Relaxed structures from a DFT study of an extra O atom in amorphous Ru50Ti50

They can include metastable forms, forms that only their symmetry keeps from distorting, and reference structures, such as a clean host or a free molecule. Many lattices were held, and may come from another functional. Learned potentials proposed many of the starting structures, and made any amorphous part.

A cell of the glass with one added O atom (1 O, 50 Ru and 50 Ti atoms), relaxed in r2SCAN:
101
Lattice="11.6317 -0.1399 0.2207 -0.1406 11.5833 -0.0978 0.225 -0.0991 11.2363" pbc="T T T"
Ru 1.235 2.284 0.034
Ru 6.976 9.434 0.315
Ru 5.502 3.368 0.403
Ru -0.102 9.893 0.382
Ti 3.008 4.179 0.756
Ru 7.457 5.522 1.048
Ru 4.591 11.055 1.112
Ti 10.576 2.808 1.182
Ti 9.049 10.739 1.199
Ti 10.123 5.677 1.283
Ru 0.897 5.326 1.443
Ru 3.478 6.66 1.437
Ti 0.935 7.978 1.385
Ru 9.343 8.169 1.414
Ti 1.79 11.366 1.381
Ru 8.534 1.441 1.981
Ti 6.423 7.604 1.977
Ru 3.426 1.946 2.079
Ru 11.154 0.653 2.22
Ti 5.82 1.774 2.325
Ti 3.771 8.979 2.294
Ti 5.321 4.863 2.474
Ti 1.167 2.828 2.674
Ti 6.541 10.708 2.803
Ti 8.115 3.759 3.035
Ti 11.036 9.854 3.097
Ru 8.747 6.135 3.321
Ru 2.87 4.577 3.477
Ti 1.966 6.984 3.713
Ru 11.122 7.345 3.684
Ru 3.82 11.264 3.668
Ti 8.492 8.688 3.753
Ru 1.59 9.575 3.802
Ru 8.977 11.404 3.899
Ru 1.587 0.782 3.959
Ti 11.014 4.692 3.993
Ru 4.486 6.864 3.989
Ru 7.137 1.733 4.246
Ru 10.659 2.294 4.34
Ti 3.866 2.38 4.457
Ru 6.055 9.039 4.484
Ti 6.887 6.403 4.748
Ru 5.584 4.27 4.846
Ti 3.576 9.16 5.213
Ti 11.204 0.007 5.505
Ru 8.467 4.172 5.491
Ti 5.486 0.156 5.564
Ti 1.317 3.085 5.554
Ru 0.843 5.77 5.602
Ru 10.223 9.263 5.705
Ti 3.419 5.387 5.791
Ti 9.867 6.655 5.762
Ti 7.917 10.429 5.984
Ti 8.83 1.7 6.101
Ti 0.812 8.425 6.181
Ti 2.527 0.235 6.272
O 2.158 9.944 6.527
Ru 6.334 2.378 6.612
Ru 7.671 7.978 6.564
Ti 5.047 7.411 6.83
Ti 10.569 4.176 7.069
Ti 4.058 3.139 7.219
Ru 5.543 9.789 7.165
Ru 11.331 1.691 7.314
Ti 6.492 4.862 7.251
Ru 1.707 4.27 7.744
Ru 2.431 7.02 7.654
Ru 0.237 10.56 7.735
Ru 4.293 0.781 7.946
Ru 8.777 5.885 7.92
Ru 7.25 0.354 7.992
Ti 9.673 11.385 8.041
Ti 9.942 8.27 8.094
Ti 3.243 9.463 8.116
Ru 8.511 3.027 8.22
Ru 11.547 6.245 8.309
Ru 4.417 5.566 8.528
Ti 1.823 1.829 8.67
Ru 6.602 7.26 8.839
Ti 7.455 9.647 8.978
Ti 6.143 2.397 9.248
Ti 0.805 8.725 9.225
Ti 10.633 2.481 9.55
Ru 3.583 3.45 9.665
Ru 7.188 4.767 9.704
Ru 5.176 10.872 9.672
Ru 2.171 11.121 9.835
Ru 9.882 4.745 10.038
Ru 9.743 9.519 10.142
Ru 8.933 0.869 10.186
Ti 0.822 4.547 10.199
Ti 2.594 6.676 10.245
Ti 8.511 7.057 10.463
Ti 5.095 8.489 10.525
Ti 11.564 0.098 10.656
Ti 3.975 1.223 10.853
Ru 11.345 6.993 10.857
Ti 5.349 5.731 10.971
Ru 2.84 8.975 11.137
Ti 6.949 0.291 11.35
Ti 8.25 3.058 11.312

A cell of the glass after its guest was taken out (50 Ru and 50 Ti atoms), relaxed in r2SCAN:
100
Lattice="11.6317 -0.1399 0.2207 -0.1406 11.5833 -0.0978 0.225 -0.0991 11.2363" pbc="T T T"
Ru 1.227 2.296 0.017
Ti 6.702 0.393 0.124
Ru 6.984 9.439 0.317
Ru 5.495 3.351 0.401
Ru -0.092 9.904 0.367
Ti 2.993 4.171 0.741
Ru 7.451 5.511 1.064
Ru 4.593 11.036 1.137
Ti 10.573 2.845 1.197
Ti 9.045 10.748 1.211
Ti 10.129 5.707 1.257
Ru 0.887 5.315 1.442
Ru 3.466 6.684 1.41
Ti 0.896 7.948 1.371
Ru 9.352 8.179 1.427
Ti 1.796 11.368 1.365
Ru 8.543 1.451 1.981
Ti 6.414 7.597 1.991
Ru 3.422 1.924 2.063
Ru 11.164 0.662 2.209
Ti 3.748 8.984 2.343
Ti 5.82 1.774 2.355
Ti 5.296 4.854 2.458
Ti 1.161 2.825 2.665
Ti 6.544 10.707 2.829
Ti 8.087 3.765 3.054
Ti 11.074 9.883 3.11
Ru 8.78 6.135 3.322
Ru 2.866 4.565 3.464
Ti 1.955 6.983 3.71
Ru 11.14 7.364 3.685
Ru 3.788 11.25 3.665
Ti 8.508 8.699 3.752
Ru 9.012 11.407 3.886
Ru 1.58 0.802 3.962
Ti 11.014 4.683 3.995
Ru 4.494 6.835 3.976
Ru 1.633 9.595 3.999
Ru 7.155 1.697 4.263
Ru 10.655 2.292 4.33
Ti 3.831 2.344 4.46
Ru 6.055 9.006 4.478
Ti 6.914 6.376 4.737
Ru 5.581 4.241 4.831
Ti 3.581 9.023 5.271
Ru 8.472 4.166 5.499
Ti 11.277 -0.009 5.554
Ti 5.432 0.135 5.56
Ti 1.308 3.033 5.574
Ru 0.825 5.77 5.584
Ru 10.185 9.278 5.711
Ti 3.423 5.366 5.78
Ti 9.882 6.666 5.768
Ti 7.892 10.444 5.957
Ti 8.853 1.696 6.117
Ti 0.794 8.496 6.165
Ti 2.475 0.022 6.333
Ru 6.34 2.365 6.613
Ru 7.676 7.976 6.587
Ti 5.13 7.392 6.82
Ti 10.585 4.201 7.087
Ru 5.549 9.807 7.123
Ti 4.083 3.116 7.213
Ru 11.292 1.744 7.332
Ti 6.495 4.863 7.253
Ru 2.446 7.121 7.536
Ru 0.358 10.669 7.512
Ru 1.78 4.39 7.775
Ru 4.264 0.745 7.928
Ru 8.78 5.908 7.924
Ru 7.282 0.356 7.995
Ti 9.678 11.329 8.045
Ti 9.933 8.263 8.119
Ru 8.501 3.049 8.223
Ti 3.357 9.36 8.242
Ru 11.591 6.279 8.304
Ru 4.393 5.571 8.488
Ti 1.807 1.857 8.608
Ru 6.563 7.277 8.902
Ti 7.43 9.643 8.973
Ti 6.14 2.385 9.243
Ti 0.812 8.84 9.157
Ti 10.586 2.47 9.58
Ru 3.58 3.45 9.653
Ru 7.188 4.774 9.71
Ru 5.163 10.853 9.673
Ru 2.134 11.129 9.728
Ru 9.882 4.765 10.035
Ru 8.924 0.849 10.189
Ti 0.801 4.547 10.194
Ti 2.574 6.708 10.155
Ru 9.726 9.511 10.168
Ti 8.504 7.061 10.475
Ti 11.573 0.113 10.668
Ti 5.099 8.495 10.674
Ti 3.95 1.208 10.829
Ru 11.353 7.046 10.814
Ti 5.319 5.696 10.947
Ru 2.803 8.999 11.139
Ti 8.234 3.05 11.326

A cell of the glass after its guest was taken out (50 Ru and 50 Ti atoms), relaxed in r2SCAN:
100
Lattice="11.6317 -0.1399 0.2207 -0.1406 11.5833 -0.0978 0.225 -0.0991 11.2363" pbc="T T T"
Ru 1.228 2.355 0.069
Ti 6.697 0.464 0.227
Ru 6.934 9.435 0.335
Ru -0.072 9.886 0.26
Ru 5.482 3.278 0.453
Ti 2.978 4.157 0.767
Ru 7.437 5.451 1.043
Ti 10.617 2.971 1.207
Ti 0.964 7.943 1.228
Ti 8.955 10.671 1.229
Ru 4.562 11.048 1.171
Ti 10.139 5.735 1.307
Ru 3.424 6.818 1.295
Ru 9.355 8.132 1.432
Ru 0.851 5.255 1.457
Ti 1.729 11.275 1.623
Ru 8.63 1.43 1.964
Ti 6.39 7.601 1.987
Ru 3.42 1.834 2.066
Ru 11.169 0.544 2.386
Ti 5.312 4.902 2.415
Ti 3.744 9.069 2.418
Ti 5.866 1.846 2.543
Ti 1.19 2.766 2.704
Ti 6.476 10.692 2.834
Ti 10.975 9.648 2.944
Ti 8.165 3.722 3.021
Ru 8.624 6.102 3.316
Ru 2.928 4.586 3.432
Ti 1.975 6.969 3.619
Ru 11.101 7.179 3.614
Ru 3.777 11.294 3.741
Ti 8.389 8.637 3.815
Ru 4.442 6.93 3.944
Ru 8.861 11.243 3.895
Ti 10.98 4.578 3.998
Ru 1.397 9.59 4
Ru 1.622 0.967 4.262
Ru 7.408 1.709 4.373
Ru 10.631 2.228 4.444
Ti 3.824 2.418 4.463
Ru 5.928 9.11 4.55
Ru 5.677 4.115 4.697
Ti 6.749 6.387 4.785
Ti 10.977 11.38 5.178
Ti 3.345 9.17 5.394
Ti 5.584 0.225 5.522
Ti 1.414 3.201 5.608
Ru 8.481 4.104 5.551
Ru 0.886 5.624 5.554
Ru 10.116 9.105 5.639
Ti 9.617 6.437 5.708
Ti 3.6 5.484 5.76
Ti 0.461 7.963 5.937
Ti 8.028 10.461 6.174
Ti 2.719 0.32 6.426
Ti 9.084 1.614 6.464
Ru 6.395 2.468 6.645
Ru 7.58 7.978 6.592
Ru 1.044 10.125 6.82
Ru 0.206 1.361 6.899
Ti 5.051 7.608 6.907
Ti 4.157 3.222 7.181
Ti 10.687 4.076 7.153
Ru 5.579 9.979 7.158
Ti 6.47 5.001 7.253
Ru 2.435 7.462 7.417
Ru 1.961 4.754 7.862
Ru 7.325 0.438 8.012
Ru 4.401 0.891 8.032
Ru 8.783 5.847 7.966
Ti 9.771 8.14 8.089
Ti 10.339 10.983 8.201
Ru 8.461 3.156 8.264
Ru 11.552 6.229 8.288
Ti 3.381 9.688 8.392
Ru 4.391 5.676 8.497
Ti 1.811 2.208 8.623
Ru 6.57 7.364 8.962
Ti 0.684 8.892 9.005
Ti 7.468 9.704 9.012
Ru 1.509 11.392 9.239
Ti 10.541 2.285 9.347
Ti 6.109 2.409 9.302
Ru 3.663 3.477 9.669
Ru 7.114 4.812 9.733
Ru 5.279 10.865 9.763
Ru 8.91 0.707 10.025
Ti 2.549 6.857 9.96
Ti 0.73 4.607 10.137
Ru 9.876 4.651 10.07
Ru 9.68 9.411 10.186
Ti 8.485 7.028 10.517
Ti 3.75 0.985 10.759
Ru 11.321 7.025 10.764
Ti 5.023 8.482 10.778
Ti 5.274 5.68 10.942
Ru 2.783 9.392 10.924
Ti 11.408 0.282 11.033
Ti 8.271 2.981 11.301

A cell of the glass with one added O atom (1 O, 50 Ru and 50 Ti atoms), relaxed in r2SCAN:
101
Lattice="11.6317 -0.1399 0.2207 -0.1406 11.5833 -0.0978 0.225 -0.0991 11.2363" pbc="T T T"
Ru 1.225 2.355 0.024
Ti 6.751 0.427 0.153
Ru -0.046 9.898 0.324
Ru 5.478 3.31 0.422
Ru 6.982 9.417 0.406
Ti 2.978 4.155 0.774
Ru 7.411 5.499 1.035
Ti 10.589 2.94 1.226
Ti 9.017 10.725 1.235
Ru 4.59 11.02 1.191
Ti 10.132 5.752 1.262
Ti 0.925 7.951 1.337
Ru 0.862 5.276 1.439
Ru 3.429 6.741 1.371
Ru 9.414 8.187 1.446
Ti 1.775 11.329 1.425
Ru 8.541 1.451 1.956
Ti 6.376 7.582 2.034
Ru 3.418 1.887 2.067
Ru 11.095 0.653 2.212
Ti 5.8 1.792 2.429
Ti 5.269 4.877 2.445
Ti 3.715 9.015 2.409
Ti 1.158 2.764 2.676
Ti 6.509 10.692 2.804
Ti 8.081 3.797 2.995
Ti 11.038 9.803 3.039
Ru 8.675 6.151 3.287
Ru 2.869 4.529 3.484
Ti 1.964 6.907 3.649
Ru 11.116 7.253 3.641
Ru 3.793 11.248 3.748
Ti 8.433 8.684 3.783
Ru 1.537 0.639 3.861
Ru 8.907 11.303 3.906
Ti 10.963 4.633 3.962
Ru 4.456 6.865 3.978
Ru 1.504 9.515 4.014
Ru 7.288 1.775 4.265
Ru 10.571 2.255 4.316
Ti 3.763 2.353 4.466
Ru 5.968 9.08 4.547
Ti 6.8 6.351 4.741
Ru 5.557 4.15 4.774
Ti 11.195 -0.019 5.417
Ti 3.409 9.023 5.379
Ti 5.691 0.168 5.49
Ti 1.144 3.06 5.548
Ru 8.43 4.152 5.498
Ru 0.829 5.599 5.569
Ti 9.662 6.516 5.683
Ru 10.199 9.198 5.667
Ti 3.51 5.498 5.842
Ti 0.52 8.044 5.964
Ti 8.83 1.631 6.237
Ti 8.073 10.42 6.181
O 2.686 2.129 6.282
Ti 2.966 0.181 6.406
Ru 6.333 2.396 6.633
Ru 7.632 7.966 6.558
Ti 5.108 7.54 6.871
Ru 1.047 10.311 6.899
Ti 10.566 4.168 7.129
Ti 4.084 3.16 7.197
Ti 6.436 4.931 7.233
Ru 5.622 9.912 7.175
Ru 11.175 1.608 7.333
Ru 2.434 7.444 7.466
Ru 1.915 4.776 7.903
Ru 8.739 5.867 7.912
Ru 7.357 0.397 8.056
Ti 9.802 8.162 8.08
Ru 4.552 0.773 8.153
Ru 8.511 3.091 8.237
Ti 10.241 11.048 8.173
Ru 11.521 6.298 8.292
Ti 3.453 9.539 8.396
Ti 1.762 1.987 8.534
Ru 4.374 5.644 8.499
Ru 6.581 7.343 8.916
Ti 0.691 8.998 9.003
Ti 7.496 9.675 9.056
Ti 6.15 2.477 9.252
Ru 1.881 11.258 9.55
Ti 10.592 2.485 9.593
Ru 3.585 3.451 9.636
Ru 7.158 4.807 9.704
Ru 5.261 10.741 9.826
Ti 2.515 6.85 10.049
Ru 8.946 0.767 10.077
Ti 0.817 4.6 10.146
Ru 9.859 4.778 10.053
Ru 9.737 9.464 10.192
Ti 8.495 7.059 10.501
Ti 3.891 1.13 10.792
Ru 11.38 7.064 10.777
Ti 5.102 8.406 10.801
Ti 11.524 0.246 10.873
Ti 5.272 5.634 10.931
Ru 2.812 9.167 11.052
Ti 8.251 3.033 11.295

A cell of the glass with one added O atom (1 O, 50 Ru and 50 Ti atoms), relaxed in r2SCAN:
101
Lattice="11.4856 0.2915 0.1881 0.3028 11.8909 -0.1552 0.1915 -0.1558 11.0966" pbc="T T T"
Ru 0.35 4.993 0.228
Ti 1.24 7.582 0.245
Ti 5.478 11.605 0.436
Ru 3.036 1.674 0.467
Ti 5.24 5.785 0.833
Ru 7.224 4.016 0.86
Ti 4.66 8.518 1.042
Ru 7.017 9.596 0.957
Ti 9.377 5.618 1.143
Ti 9.619 8.748 1.131
Ti 9.873 1.486 1.185
Ru 7.298 7.039 1.21
Ru 3.301 10.811 1.178
Ru 8.623 11.622 1.195
Ru 11.384 10.613 1.406
Ti 1.126 0.509 1.718
Ru 2.733 6.13 1.687
O 5.633 0.793 2.133
Ru 11.318 3.212 2.218
Ti 2.415 3.411 2.167
Ti 6.66 2.357 2.664
Ru 4.775 4.133 2.746
Ti 0.239 5.848 2.658
Ti 3.811 0.841 2.881
Ti 7.09 5.407 3.201
Ti 2.674 7.987 3.189
Ru 4.646 9.769 3.221
Ti 6.769 11.383 3.22
Ti 9.31 3.582 3.273
Ru 4.932 6.864 3.283
Ru 9.295 7.074 3.273
Ti 7.02 8.41 3.276
Ti 11.466 9.199 3.368
Ru 9.104 10.185 3.398
Ru 1.928 10.784 3.497
Ru 8.442 1.284 3.946
Ti 10.68 0.468 3.968
Ru 1.771 1.917 4.123
Ti 2.733 5.273 4.319
Ru 0.297 4.107 4.354
Ti 4.459 2.754 4.799
Ru 7.091 3.774 5.007
Ru 11.615 7.341 5.028
Ti 4.366 11.24 5.075
Ti 9.353 5.407 5.358
Ru 7.066 6.872 5.414
Ti 9.197 8.502 5.392
Ru 6.778 9.838 5.382
Ru 6.193 0.99 5.537
Ti 2.05 9.25 5.532
Ru 4.849 5.162 5.597
Ti 4.802 8.226 5.626
Ru 11.208 10.284 5.601
Ti 8.621 11.395 5.746
Ti 1.355 0.202 5.801
Ru 2.581 6.864 6.231
Ti 11.109 2.947 6.375
Ti 2.309 3.163 6.401
Ti 8.282 2.533 6.628
Ti 0.428 5.341 6.611
Ru 10.243 0.769 6.7
Ru 3.686 1.156 6.969
Ti 7.076 5.244 7.433
Ru 9.311 6.878 7.391
Ti 11.35 8.308 7.403
Ru 3.22 10.52 7.42
Ti 6.015 11.228 7.389
Ti 5.51 2.71 7.552
Ti 7.211 8.376 7.71
Ru 5.121 7.003 7.767
Ru 9.341 9.853 7.769
Ti 3.582 5.094 7.872
Ti 0.602 10.654 7.94
Ru 9.639 4.327 8.045
Ru 1.116 1.274 8.12
Ti 2.597 8.239 8.242
Ru 7.876 0.521 8.297
Ti 0.593 3.765 8.71
Ru 1.415 6.147 8.861
Ru 3.302 2.793 9.024
Ti 10.121 1.706 9.119
Ru 7.49 3.174 9.18
Ti 4.859 9.528 9.39
Ru 5.373 0.956 9.521
Ti 2.837 0.07 9.612
Ru 5.474 4.912 9.582
Ru 7.157 10.384 9.597
Ti 10.58 6.483 9.671
Ru 11.532 9.072 9.832
Ru 8.109 5.654 9.852
Ru 6.302 7.593 10.058
Ru 8.789 8.249 10.095
Ti 9.716 10.871 10.107
Ru 3.742 7.053 10.164
Ru 0.573 11.605 10.21
Ru 2.437 9.622 10.379
Ru 9.823 3.563 10.645
Ti 2.875 4.643 10.645
Ti 0.95 2.227 10.749
Ti 7.662 1.26 10.751
Ti 5.22 2.877 11.073

A cell of the glass after its guest was taken out (50 Ru and 50 Ti atoms), relaxed in r2SCAN:
100
Lattice="11.4856 0.2915 0.1881 0.3028 11.8909 -0.1552 0.1915 -0.1558 11.0966" pbc="T T T"
Ru 0.364 4.969 0.233
Ti 1.23 7.578 0.252
Ru 3.16 1.675 0.54
Ti 5.589 11.692 0.503
Ru 7.244 4.035 0.849
Ti 5.255 5.792 0.806
Ru 7.04 9.598 0.979
Ti 9.377 5.6 1.146
Ti 4.668 8.507 1.055
Ti 9.892 1.457 1.166
Ru 7.301 7.038 1.202
Ti 9.609 8.746 1.153
Ru 3.388 10.842 1.205
Ru 8.446 11.749 1.278
Ru 11.34 10.614 1.39
Ti 1.163 0.48 1.677
Ru 2.737 6.131 1.68
Ru 11.324 3.181 2.229
Ti 2.353 3.442 2.17
Ti 6.647 2.2 2.487
Ru 4.756 4.073 2.666
Ti 0.229 5.846 2.661
Ti 3.833 0.845 2.89
Ti 7.062 5.357 3.188
Ti 2.668 7.969 3.211
Ru 4.643 9.751 3.245
Ti 9.282 3.531 3.261
Ru 4.936 6.828 3.264
Ru 9.291 7.066 3.276
Ti 7.02 8.384 3.282
Ti 6.689 11.359 3.253
Ti 11.458 9.203 3.372
Ru 9.081 10.189 3.383
Ru 1.924 10.763 3.495
Ti 10.662 0.453 3.942
Ru 8.404 1.261 3.916
Ru 1.798 1.899 4.103
Ru 0.293 4.109 4.348
Ti 2.742 5.263 4.319
Ti 4.487 2.757 4.739
Ru 7.1 3.732 4.983
Ru 11.609 7.343 5.033
Ti 4.332 11.213 5.104
Ti 9.35 5.394 5.34
Ru 7.065 6.859 5.406
Ti 9.197 8.507 5.398
Ru 6.762 9.832 5.386
Ru 6.18 0.986 5.499
Ti 2.037 9.251 5.548
Ru 4.859 5.149 5.591
Ti 4.793 8.19 5.609
Ru 11.195 10.285 5.598
Ti 8.605 11.397 5.749
Ti 1.339 0.208 5.787
Ru 2.58 6.866 6.241
Ti 11.129 2.955 6.362
Ti 2.341 3.151 6.382
Ti 8.297 2.548 6.626
Ti 0.435 5.346 6.616
Ru 10.248 0.782 6.682
Ru 3.689 1.153 6.962
Ti 7.074 5.248 7.418
Ru 9.313 6.884 7.385
Ti 11.347 8.309 7.419
Ti 6.005 11.234 7.391
Ti 5.507 2.712 7.516
Ru 3.204 10.526 7.451
Ti 7.21 8.393 7.709
Ru 5.114 7.018 7.768
Ru 9.357 9.873 7.803
Ti 3.578 5.097 7.869
Ti 0.58 10.664 7.931
Ru 9.653 4.323 8.034
Ru 1.13 1.282 8.128
Ru 7.867 0.527 8.277
Ti 2.591 8.258 8.275
Ti 0.608 3.761 8.707
Ru 1.415 6.157 8.877
Ru 3.318 2.796 9.039
Ti 10.122 1.683 9.117
Ru 7.477 3.198 9.155
Ru 5.38 0.971 9.517
Ti 4.86 9.583 9.466
Ru 5.475 4.944 9.56
Ru 7.158 10.413 9.626
Ti 2.848 0.104 9.656
Ti 10.577 6.484 9.668
Ru 8.118 5.667 9.843
Ru 11.533 9.1 9.857
Ru 6.302 7.632 10.055
Ru 8.79 8.264 10.098
Ru 3.744 7.079 10.175
Ti 9.684 10.86 10.169
Ru 0.57 11.605 10.201
Ru 2.433 9.656 10.452
Ru 9.827 3.552 10.629
Ti 2.894 4.644 10.647
Ti 7.671 1.294 10.74
Ti 0.957 2.222 10.755
Ti 5.275 2.888 11.051

A cell of the glass with one added O atom (1 O, 50 Ru and 50 Ti atoms), relaxed in r2SCAN:
101
Lattice="11.4856 0.2915 0.1881 0.3028 11.8909 -0.1552 0.1915 -0.1558 11.0966" pbc="T T T"
Ru 0.29 4.965 0.254
Ru 2.064 9.793 0.311
Ti 5.497 0.158 0.439
Ti 0.955 7.562 0.431
Ru 3.301 1.811 0.636
Ru 7.134 4.2 0.746
Ti 5.178 5.77 0.654
Ti 10.174 1.301 0.779
Ru 7.212 7.048 1.105
Ru 6.674 9.71 1.088
Ti 9.343 8.784 1.155
Ti 9.28 5.551 1.255
Ti 4.452 8.337 1.312
Ru 11.117 10.652 1.382
Ru 3.979 11.029 1.415
Ru 8.528 12.024 1.498
Ti 1.229 0.425 1.586
Ru 2.605 5.996 1.797
Ru 6.005 1.831 2.13
Ru 10.92 3.326 2.191
Ti 1.94 3.378 2.154
Ru 4.452 3.911 2.317
Ti 8.444 2.851 2.37
Ti 11.625 6.176 2.847
Ti 6.84 5.207 3.179
Ru 9.269 7.27 3.165
Ti 6.549 11.444 3.17
Ti 3.37 1.125 3.285
Ru 4.904 6.65 3.295
Ti 6.936 8.377 3.265
Ti 11.411 9.186 3.297
Ru 1.902 10.591 3.322
Ti 2.495 7.671 3.428
Ru 4.524 9.53 3.436
Ru 8.877 10.226 3.4
Ti 10.346 0.302 3.635
Ru 0.978 1.632 3.916
Ru 8.06 1.326 4.241
Ru 0.843 4.383 4.45
Ti 3.341 4.906 4.367
Ti 5.561 2.699 4.45
Ti 10.215 3.082 4.729
Ti 9.411 5.675 4.994
O 4.236 1.107 5.089
Ru 7.545 4.008 5.123
Ru 11.434 7.454 5.101
Ti 4.354 10.987 5.216
Ru 7.147 6.856 5.311
Ti 9.094 8.594 5.431
Ru 6.719 9.768 5.425
Ru 11.046 10.341 5.532
Ti 1.457 11.805 5.516
Ti 4.804 7.998 5.652
Ti 2.006 9.121 5.677
Ti 8.668 11.452 5.806
Ru 5.084 5.355 6.074
Ru 2.377 6.8 6.121
Ru 6.06 0.825 6.25
Ru 10.367 1.289 6.398
Ti 1.002 2.75 6.403
Ti 8.098 2.392 6.831
Ti 11.658 5.678 6.884
Ti 3.538 1.176 7.046
Ru 9.292 6.891 7.377
Ru 3.192 10.599 7.426
Ti 5.436 3.195 7.539
Ti 7.27 5.32 7.492
Ti 5.897 10.789 7.535
Ti 2.998 4.795 7.571
Ti 11.268 8.321 7.564
Ru 9.744 4.167 7.831
Ti 6.979 8.157 7.751
Ru 9.103 9.752 7.767
Ti 11.272 11.13 7.924
Ru 4.19 7.494 8.003
Ru 1.184 1.038 8.114
Ru 8.096 0.468 8.407
Ti 0.489 3.907 8.876
Ru 1.487 6.34 8.888
Ti 2.13 8.899 8.873
Ti 10.185 1.8 9.038
Ru 3.188 2.694 8.967
Ru 7.381 3.301 9.129
Ru 4.956 5.18 9.126
Ru 5.486 1.012 9.189
Ru 7.027 10.304 9.605
Ru 8.202 5.684 9.849
Ti 10.504 6.52 9.753
Ti 2.966 0.024 9.891
Ti 4.67 9.572 9.914
Ru 6.089 7.615 10.036
Ru 8.609 8.283 10.038
Ru 11.34 9.145 10.024
Ru 0.758 11.378 10.088
Ti 9.44 10.843 10.287
Ru 3.493 7.166 10.479
Ti 1.088 2.138 10.643
Ti 2.861 4.599 10.626
Ti 5.31 2.981 10.694
Ru 9.806 3.529 10.663
Ti 7.803 1.472 10.777

A cell of the glass with one added O atom (1 O, 50 Ru and 50 Ti atoms), relaxed in r2SCAN:
101
Lattice="11.1398 0.6372 0.0832 0.635 11.9164 0.3744 0.082 0.363 11.4654" pbc="T T T"
Ru 6.197 4.988 0.552
Ru 10.808 3.005 0.651
Ti 11.678 12.372 0.742
Ti 2.286 1.639 0.752
Ru 5.298 9.625 0.912
Ru 1.909 4.184 1.128
Ru 4.379 2.876 1.544
Ti 10.525 5.556 1.468
Ru 2.875 10.666 1.725
Ti 5.34 12.086 1.713
Ti 1.529 6.73 1.795
Ru 10.035 8.298 1.807
Ru 9.713 11.276 1.841
Ru 8.445 4.33 1.868
Ru 3.933 5.718 2.017
Ru 6.932 1.049 2.172
Ti 7.996 6.802 2.217
Ti 9.303 2.047 2.348
Ti 7.593 10.112 2.605
Ti 3.573 8.293 2.665
Ru 5.923 7.647 2.839
Ti 0.555 9.453 2.834
Ti 6.036 4.208 2.932
Ti 0.747 2.703 2.966
Ru 3.004 0.909 3.16
Ru 0.915 11.962 3.197
Ru 5.131 10.263 3.496
Ti 3.326 3.484 3.725
Ru 1.348 5.172 3.758
Ti 5.418 1.4 4.145
Ti 10.489 7.413 4.147
Ti 9.534 4.696 4.212
Ti 2.685 10.501 4.226
Ru 7.693 2.928 4.309
Ru 7.279 5.734 4.532
Ru 9.709 9.743 4.457
Ti 4.395 6.068 4.61
Ru 1.786 7.965 4.553
Ti 8.998 12.235 4.613
Ru 10.431 2.337 4.75
Ti 7.267 8.309 4.872
Ru 7.027 10.992 5.078
Ti 1.96 1.033 5.407
Ti 4.442 8.653 5.425
Ru 4.504 11.307 5.849
Ti 0.591 3.508 5.869
Ti 11.329 11.671 5.864
Ti 5.985 3.831 5.978
Ru 2.844 4.628 6.003
Ru 4.078 2.246 6.193
Ru 0.411 5.942 6.265
Ru 6.925 1.374 6.551
Ti 8.975 2.652 6.671
Ru 5.921 6.842 6.688
Ru 8.927 7.726 6.707
Ru 2.158 10.126 6.666
Ti 11.337 8.965 6.829
Ti 8.7 10.245 6.762
Ru 2.852 7.279 6.896
Ti 8.269 5.429 7.06
Ru 0.409 1.164 7.222
Ru 6.281 9.393 7.25
Ti 5.952 11.837 7.746
Ti 4.221 5.296 7.893
Ru 9.863 12.094 7.916
Ti 2.275 2.815 8.039
Ti 3.99 9.576 8.123
Ru 10.35 4.354 8.216
Ru 3.53 12.041 8.358
Ti 5.085 2.52 8.514
Ru 1.734 5.362 8.485
Ru 7.502 3.495 8.654
Ti 10.331 6.783 8.788
Ti 1.002 10.772 8.873
Ti 7.59 7.998 8.994
Ti 1.806 7.824 9.105
Ru 10.251 9.222 9.147
Ti 7.358 1.076 9.217
Ru 4.972 7.582 9.203
Ru 7.983 10.512 9.197
Ti 10.177 2.112 9.382
Ti 6.303 5.423 9.711
Ru 1.505 1.342 9.973
Ru 3.478 3.607 10.127
O 2.092 9.566 10.134
Ti 5.824 10.292 10.101
Ru 4.452 1.025 10.314
Ti 0.829 4.028 10.339
Ti 8.947 4.549 10.546
Ru 9.948 11.558 10.622
Ti 3.235 11.041 10.821
Ti 3.377 5.91 10.876
Ru 0.486 6.645 10.947
Ru 8.767 6.986 11.114
Ti 6.222 2.869 11.316
Ru 8.543 2.017 11.386
Ti 8.508 9.444 11.486
Ti 11.61 9.912 11.474
Ti 5.715 7.689 11.645
Ru 3.098 8.346 11.588
Ru 7.489 11.785 11.769
